Pd2Au2AgCu2 [No. 12]
functional: optB88-vdW
mean density of states in a window of roughly ±0.2 eV centred on EF: 0.293 states/eV per atom

(010) Y6BSe3S2 surface [No. 12], 11.7 Å thin film
functional: rev-vdW-DF2
mean density of states in a window of roughly ±0.2 eV centred on EF: 0.532 states/eV per atom

(110) V2Ir3Zn surface [No. 123], 7.9 Å thin film
functional: HSEsol
mean density of states in a window of roughly ±0.2 eV centred on EF: 0.707 states/eV per atom

Fe5Ge [No. 164]
functional: DFT-PBEsol
mean density of states in a window of roughly ±0.2 eV centred on EF: 0.813 states/eV per atom
spin polarization P close to the Fermi level: -21.56 %
G_VRH: 77.29 GPa
VRH Young's modulus: 205.8 GPa
C11: 364.9 GPa
C12: 143.7 GPa

(010) Sc2MnRh3 surface [No. 65], 6.6 Å thin film
functional: DFT-r2SCAN
mean density of states in a window of roughly ±0.2 eV centred on EF: 0.631 states/eV per atom
spin polarization P close to the Fermi level: 7.92 %
largest local spin magnetic moment μ_spin: 3.756 μB

KZrTe2 [No. 160]
functional: MS0
mean density of states in a window of roughly ±0.2 eV centred on EF: 0.572 states/eV per atom
Fermi velocity averaged over the Fermi surface: 3.954 10⁵ m/s

Hf5Ru4Co [P4/mmm], (101) surface, 6.3 Å film
functional: HISS
mean density of states in a window of roughly ±0.2 eV centred on EF: 0.409 states/eV per atom

(110) LaYRuCu surface [No. 216], 12.2 Å thin film
functional: WC
mean density of states in a window of roughly ±0.2 eV centred on EF: 0.660 states/eV per atom

(11-20) Ge9C surface [No. 160], 5.8 Å thin film
functional: DFT-PBEsol
mean density of states in a window of roughly ±0.2 eV centred on EF: 0.257 states/eV per atom

Ta2WMn [P4/mmm]
functional: WC
mean density of states in a window of roughly ±0.2 eV centred on EF: 0.578 states/eV per atom
Fermi velocity averaged over the Fermi surface: 5.065 10⁵ m/s

(001) AgCu3In surface [No. 2], 12.1 Å thin film
functional: DFT (LDA)
mean density of states in a window of roughly ±0.2 eV centred on EF: 0.373 states/eV per atom

(11-20) ordered Hf2In0.5Ga0.5N surface [No. 187], 4.8 Å thin film
functional: DFT-HSE06
mean density of states in a window of roughly ±0.2 eV centred on EF: 0.489 states/eV per atom

Cu2SiS3, (010) slab, ≈11-Å-thick layer with the outermost S substituted by Te, indices in the ordered crystal's lattice basis
functional: TASK
mean density of states in a window of roughly ±0.2 eV centred on EF: 0.124 states/eV per atom

Y4CS3 [No. 139]
functional: vdW-DF3-opt2
mean density of states in a window of roughly ±0.2 eV centred on EF: 0.311 states/eV per atom

Cu2GeSTe2 [Imm2]
functional: DFT-PBEsol
mean density of states in a window of roughly ±0.2 eV centred on EF: 0.262 states/eV per atom
G_VRH: 23.62 GPa
VRH Young's modulus: 63.10 GPa
Poisson's ratio (Voigt–Reuss–Hill average): 0.336
longitudinal wave velocity of the polycrystalline aggregate: 4.056 km/s
polycrystalline transverse sound velocity: 2.016 km/s

(010) ZrTaC2 surface [No. 59], 9.1 Å thin film
functional: DFT-r2SCAN
mean density of states in a window of roughly ±0.2 eV centred on EF: 0.191 states/eV per atom

(10-10) NiCu5 surface [No. 164], 4.3 Å thin film
functional: DFT (LDA)
mean density of states in a window of roughly ±0.2 eV centred on EF: 0.593 states/eV per atom
largest local spin magnetic moment μ_spin: 0.000 μB

(10-10) Hf3IrAu2Al3 surface [No. 189], 17.3 Å thin film
functional: DFT-PBEsol
mean density of states in a window of roughly ±0.2 eV centred on EF: 0.534 states/eV per atom

Mn5Ge, (100) film, about 7 Å thick, with Fe for the outermost Mn
functional: DFT (LDA)
remark: doubtful
mean density of states in a window of roughly ±0.2 eV centred on EF: 1.103 states/eV per atom
spin polarization P close to the Fermi level: 5.71 %
largest local spin magnetic moment μ_spin: 3.337 μB

(110) TaVW4 surface [No. 123], 4.4 Å thin film
functional: DFT-PBEsol
mean density of states in a window of roughly ±0.2 eV centred on EF: 1.259 states/eV per atom

(10-11) AuCu2Sn4 surface [No. 166], 11.2 Å thin film
functional: optB88-vdW
mean density of states in a window of roughly ±0.2 eV centred on EF: 0.448 states/eV per atom

(001) La8Al2Ge surface [No. 12], 13.4 Å thin film
functional: DFT-HSE06
mean density of states in a window of roughly ±0.2 eV centred on EF: 0.730 states/eV per atom

Y3Pt2AgIn3 [P-62m], (10-10) surface, 6.7 Å film
functional: DFT-r2SCAN
mean density of states in a window of roughly ±0.2 eV centred on EF: 0.805 states/eV per atom

Zr4CN3 [No. 164]
functional: DFT-r2SCAN
mean density of states in a window of roughly ±0.2 eV centred on EF: 0.262 states/eV per atom